{"compound": "defect complex V_O + 2 H near the heterointerface of an amorphous ZrO2 film on amorphous SiO2", "system": "at a depth of 1.2 Å in amorphous ZrO2 from interface 1", "method": "TASK", "remark": "one site in one model; the same calculation in HSE06 missed its lab check", "transition level above valence band of amorphous ZrO2 (+2/0) [eV]": 2.89}
{"compound": "H interstitial near the amorphous ZrO2/amorphous Al2O3 interface", "system": "4.7 Å inside a-Al2O3 from interface 2, coordinated by 1 O (q = +1) or 2 Al (q = -1)", "method": "HISS", "remark": "one site in one model; one charge is only metastable; its depth differs with its charge; the same calculation in HSE06 missed its lab check", "transition level above valence band of amorphous ZrO2 (+1/0) [eV]": 6.16}